First-principles data

## alpha-quartz O2Si in #154, P on the Si site complexed with As on the Si site, charge +1, spin 1/2, about C1 symmetry, nucleus: P with 4 O at 1.52 to 1.54 Å, part of the defect, 3.14 Å from the atom with the most spin
DD-PBE0 on HSE06 geometries results
remark: this charge is never the stable one; the isotropic part lacks core polarization
³¹P isotropic hyperfine interaction a_iso: -10.9 MHz
axial hyperfine parameter b of phosphorus-31 (with A∥ = a + 2b): 5.20 MHz

## zinc-blende GaP in F-43m, interstitial Ga, charge 0, spin 1/2, about Cs symmetry, nucleus: P with 4 Ga at 2.33 to 2.36 Å, 5.16 Å from the atom with the most spin
PBEsol on HSE06 geometries results
remark: this charge is never the stable one; the state is in doubt; the isotropic part lacks core polarization; in a test radical the isotropic part was over 25% off the all-electron value
³¹P isotropic hyperfine interaction a_iso: 54.5 MHz
axial hyperfine parameter b of phosphorus-31 (with A∥ = a + 2b): 3.55 MHz

## sinoite (N2OSi2), P on the Si site, charge 0, spin 1/2, about C1 symmetry, nucleus: P with 1 O at 1.69 Å and 3 N at 1.70 to 1.81 Å, part of the defect and with the most spin
PBEsol on HSE06 geometries results
remark: this charge is never the stable one; the isotropic part lacks core polarization; in a test radical the isotropic part was over 25% off the all-electron value
³¹P isotropic hyperfine interaction a_iso: 3117 MHz
axial hyperfine parameter b of phosphorus-31 (with A∥ = a + 2b): 105 MHz

## InGaZnO4 (indium gallium zinc oxide) in #10, P on the O site, Ga and Zn ordered in rows, charge 0, spin 1/2, on the O site with 2 Ga and 2 Zn at a mean 2.03 Å, about Cs symmetry, nucleus: P with 2 Ga at 2.21 Å and 2 Zn at 2.22 to 2.42 Å, part of the defect and with the most spin
PBEsol on HSE06 geometries results
remark: this charge is never the stable one; the isotropic part lacks core polarization; in a test radical the isotropic part was over 25% off the all-electron value
³¹P isotropic hyperfine interaction a_iso: 193 MHz
axial hyperfine parameter b of phosphorus-31 (with A∥ = a + 2b): 198 MHz

## beta-Ga2O3 in #12, P on the O site, charge 0, spin 1/2, on the O site with 3 Ga at a mean 1.91 Å, about Cs symmetry, nucleus: P with 3 Ga at 2.20 to 2.28 Å, part of the defect and with the most spin
DFT-HSE06 results
remark: this charge is never the stable one; the isotropic part lacks core polarization
³¹P isotropic hyperfine interaction a_iso: 365 MHz
axial hyperfine parameter b of phosphorus-31 (with A∥ = a + 2b): 247 MHz

## beta-Si3N4 in P63/m, P on Si's site, charge -2, spin 1/2, about C1 symmetry, nucleus: P with 2 N at 1.73 to 1.76 Å, part of the defect and with the most spin
DD-PBE0 on HSE06 geometries results
remark: this charge is never the stable one; the isotropic part lacks core polarization
³¹P isotropic hyperfine interaction a_iso: 327 MHz
axial hyperfine parameter b of phosphorus-31 (with A∥ = a + 2b): 261 MHz

## zinc-blende Si0.5Ge0.5, H in an interstitial position complexed with P on the Si site, an ordered alloy, charge +1, spin 1/2, about C3v symmetry, nucleus: P with 1 H at 1.50 Å and 3 Ge at 2.37 to 2.38 Å, part of the defect, 3.35 Å from the atom with the most spin
r2SCAN on HSE06 geometries results
remark: this charge is never the stable one; the isotropic part lacks core polarization
³¹P isotropic hyperfine interaction a_iso: 419 MHz
axial hyperfine parameter b of phosphorus-31 (with A∥ = a + 2b): 79.1 MHz

## wurtzite GaN, F in an interstitial position complexed with P on the N site, charge 0, spin 1/2, about Cs symmetry, nucleus: P with 1 F at 2.07 Å and 4 Ga at 2.25 to 2.35 Å, part of the defect and with the most spin
DFT-HSE06 results
remark: this charge is never the stable one; the isotropic part lacks core polarization
³¹P isotropic hyperfine interaction a_iso: 182 MHz
axial hyperfine parameter b of phosphorus-31 (with A∥ = a + 2b): 171 MHz

## zinc-blende InP, phosphorus–indium divacancy, charge +1, spin 1/2, about Cs symmetry, nucleus: P with 3 In at 2.55 to 2.56 Å, with the most spin
DFT-HSE06 results
remark: the isotropic part lacks core polarization
³¹P isotropic hyperfine interaction a_iso: 288 MHz
axial hyperfine parameter b of phosphorus-31 (with A∥ = a + 2b): 234 MHz

## 4H-CSi, vacancy on the Si sublattice complexed with P on the Si site, 4H polytype, charge -2, spin 1/2, on the hexagonal site of Si and the quasi-cubic site of Si, about C1 symmetry, nucleus: P with 4 C at 1.70 to 1.85 Å, part of the defect, 3.73 Å from the atom with the most spin
PBEsol on HSE06 geometries results
remark: the isotropic part lacks core polarization; in a test radical the isotropic part was over 25% off the all-electron value
³¹P isotropic hyperfine interaction a_iso: -3.28 MHz
axial hyperfine parameter b of phosphorus-31 (with A∥ = a + 2b): 0.37 MHz

## alpha-Al2O3 in #167, P on the O site, charge 0, spin 1/2, about C2 symmetry, nucleus: P with 4 Al at 2.12 to 2.24 Å, part of the defect and with the most spin
DFT-HSE06 results
remark: the isotropic part lacks core polarization
³¹P isotropic hyperfine interaction a_iso: 102 MHz
axial hyperfine parameter b of phosphorus-31 (with A∥ = a + 2b): 269 MHz

## rock-salt MgO, P on the O site, charge +1, spin 1, about D3d symmetry, nucleus: P with 6 Mg at 2.35 Å, part of the defect and with the most spin
DD-PBE0 on HSE06 geometries results
remark: the isotropic part lacks core polarization
³¹P isotropic hyperfine interaction a_iso: -12.9 MHz
axial hyperfine parameter b of phosphorus-31 (with A∥ = a + 2b): -136 MHz